Calculated properties

Formula	System	Theory	Remark	Result
Ta(NH3)I3* dissociation to Ta(NH2)I3* + H* over ε-TaN(10-11) with N termination	-	rev-vdW-DF2	further bonds break past the saddle	TS N···H distance (bond cleavage) 1.43 angstrom; transition-state imaginary-mode wavenumber with immobile slab atoms, sign dropped 1379 cm⁻¹; Bader charge on the adsorbate in the transition state (net) -0.16 e; zero-point energy correction to the forward activation energy -0.18 eV
loss of one H atom from adsorbed NH3 to the Mo(110) surface, leaving NH2* and H*, at a C6H6 precoverage of 1.7 per nm²	periodic surface cell of 1.75 square nanometres	rev-vdW-DF2	-	TS N···H distance (bond cleavage) 1.32 angstrom; transition-state imaginary-mode wavenumber with immobile slab atoms, sign dropped 1274 cm⁻¹; Bader charge on the adsorbate in the transition state (net) -0.35 e; zero-point energy correction to the forward activation energy -0.18 eV
the reaction NH3* → NH2* + H* on Ni-terminated δ-Ni2Si(100) (axes b < a < c)	-	rev-vdW-DF2	-	TS N···H distance (bond cleavage) 1.40 angstrom; transition-state imaginary-mode wavenumber with immobile slab atoms, sign dropped 1063 cm⁻¹; Bader charge on the adsorbate in the transition state (net) -0.28 e; zero-point energy correction to the forward activation energy -0.16 eV
H transfer from NH3* to Me-amd* to form HMe-amd* and NH2* on Rh(111)	HMe-amd: N,N'-dimethylacetamidine, Me-amd: N,N'-dimethylacetamidinate	rev-vdW-DF2	-	TS N···H distance (bond cleavage) 1.42 angstrom; N-H bond length in the transition state (forming bond) 1.21 angstrom; transition-state imaginary-mode wavenumber with immobile slab atoms, sign dropped 894 cm⁻¹; Bader charge on the adsorbate in the transition state (net) -0.44 e; zero-point energy correction to the forward activation energy -0.14 eV
bond scission of adsorbed NHN that gives N2* and H* on iridium (211)	-	rev-vdW-DF2	-	TS N···H distance (bond cleavage) 1.22 angstrom; transition-state imaginary-mode wavenumber with immobile slab atoms, sign dropped 868 cm⁻¹; Bader charge on the adsorbate in the transition state (net) -0.40 e; zero-point energy correction to the forward activation energy -0.19 eV
bond scission of adsorbed NH2N that gives NHN* and H* on ruthenium (10-15)	-	rev-vdW-DF2	-	TS N···H distance (bond cleavage) 1.41 angstrom; transition-state imaginary-mode wavenumber with immobile slab atoms, sign dropped 1216 cm⁻¹; Bader charge on the adsorbate in the transition state (net) -0.80 e; zero-point energy correction to the forward activation energy -0.18 eV
reaction Ti(N(CH3)2)2(NH2)* → Ti(N(CH3)2)2(NH)* + H* on N/Ti-terminated TiN(100)	-	rev-vdW-DF2	-	TS N···H distance (bond cleavage) 1.37 angstrom; transition-state imaginary-mode wavenumber with immobile slab atoms, sign dropped 1376 cm⁻¹; Bader charge on the adsorbate in the transition state (net) 0.11 e; zero-point energy correction to the forward activation energy -0.13 eV
the reaction Mo(NH3)F4* → Mo(NH2)(HF)F3* on Mo/N-terminated β-Mo2N(001)	-	rev-vdW-DF2	-	TS N···H distance (bond cleavage) 1.37 angstrom; F-H bond length in the transition state (forming bond) 1.12 angstrom; transition-state imaginary-mode wavenumber with immobile slab atoms, sign dropped 525 cm⁻¹; Bader charge on the adsorbate in the transition state (net) -1.15 e; zero-point energy correction to the forward activation energy -0.13 eV
the reaction CNH* → CN* + H* on Si-terminated C54-TiSi2(111)	-	rev-vdW-DF2	-	TS N···H distance (bond cleavage) 1.50 angstrom; transition-state imaginary-mode wavenumber with immobile slab atoms, sign dropped 1063 cm⁻¹; Bader charge on the adsorbate in the transition state (net) -2.25 e; zero-point energy correction to the forward activation energy -0.20 eV
acac(ads) + NH3(ads) → Hacac(ads) + NH2(ads) on Pt(111)	Hacac: acetylacetone (enol), acac: acetylacetonate	rev-vdW-DF2	the barrier may be too low, as DFT didn't follow the whole path	TS N···H distance (bond cleavage) 1.47 angstrom; O-H bond length in the transition state (forming bond) 1.11 angstrom; transition-state imaginary-mode wavenumber with immobile slab atoms, sign dropped 330 cm⁻¹; Bader charge on the adsorbate in the transition state (net) -0.22 e; zero-point energy correction to the forward activation energy -0.11 eV